DFT results

- α-cristobalite SiO2(101) with 4.9 Q³ silanols/nm², C atom (in C9H17N2O3Zr; bonded to H, 2 C and Zr; C-C 1.38 to 1.42 Å, C-Zr 2.53 Å) of the adsorbed product of the step O-Zr(C5H5)(NMe2)2* + O3 → O-Zr(NMe2)2(C5H5O3)* (earlier: ZrCp(NMe2)3 binds at O-H and loses NMe2 as HNMe2), θ = 0.61 nm⁻²: HSE06 ΔSCF on r2SCAN+rVV10 geometries (remark: its lab check passed, but had no case like this; the product may have lower forms; less sure, as electrons probably drifted into a level that the hole pulls down) C 1s BE (vs. E_vac of the adsorbate-free surface, one-point calibration to experiment) 291.26 eV
- bare (0001) β-Si3N4, C atom (bonded to 2 H, C and Al; one of 2 alike) of intact adsorbed AlEt3, θ = 0.67 nm⁻²: r2SCAN ΔSCF on r2SCAN+rVV10 geometries (remark: its lab check passed, but had no case like this; the surface is metastable, as it has a lower form; at best metastable, as a reacted form is lower) C 1s BE (vs. E_vac of the adsorbate-free surface, one-point calibration to experiment) 289.51 eV